Computed values

amorphous Al2O3 between W(110) electrodes, model's 4 W atoms bonded to six W and two O in the electrode in a stack
functional: PBEsol on r2SCAN geometries
remark: atoms' shifts narrowly missed their lab check; one small model of the interface; the stack has a lower, rebuilt form
average initial-state W 4f chemical shift from the mean binding energy in the electrode interior: 0.40 eV
lowest W 4f binding energy shift in the initial-state approximation, relative to the average binding energy in the electrode interior: 0.28 eV
max. initial-state W 4f BE shift vs. the mean BE inside the electrode: 0.52 eV